Calculated properties

Task: estimate the r2SCAN0 result for Cd substituting for Tl (site 2 of 2) in LaScTl2Se4 [P2/m] (1 in 8) (remark: doubtful: a hybrid seldom loses a moment, so this one has probably kept a false state from its start).
Answer: computed maximum gap around the Fermi energy 1.329 eV, computed electronic gap between occupied and empty levels 0.000 eV, total spin moment ms of the cell 0.000 μB and maximum atom-resolved spin moment 0.000 μB